Computed values

interstitial H in amorphous SnO2, 156-atom sample no. 3
functional: DD-PBE0 + transition-state theory with r2SCAN prefactors
remark: a learned potential made the glass; the activation energy is too high, to judge by measurements on In-Ga-Zn oxides
activation energy for defect diffusion (charge +1, 100–400 °C): 1.11 eV
log10 D_0 (cm²/s), q = +1, 100–400 °C: -2.5

interstitial H in amorphous In-Ga-Sn oxide (In:Ga:Sn = 4:1:1), mean over samples
functional: HSE06 (relaxed in HSE06) + transition-state theory with r2SCAN prefactors
remark: a learned potential made the glass; the activation energy is too high, to judge by measurements on In-Ga-Zn oxides
activation energy for defect diffusion (charge +1, 100–400 °C): 1.36 eV